{"formula": "low-density amorphous InGaZnO4 (5.53 g/cm³)", "case": "In atom (neighbours O at 2.04, 2.07, 2.13 and 2.14 Å; nearest metal Ga at 3.05 Å; 2.18 Å from the defect) at an O vacancy (charge +2; the missing O was bonded to 1 In, 1 Ga and 1 Zn; nearest metals Ga at 1.8 Å, Zn at 1.8 Å, In at 2.2 Å, Zn at 2.8 Å and Zn at 3.3 Å)", "xc": "HSE06 on r²SCAN geometries", "remark": "such values missed their lab check, which had only other elements; a learned potential made the glass", "QCC C_Q for In-115 [MHz]": 351, "quadrupolar asymmetry": 0.58}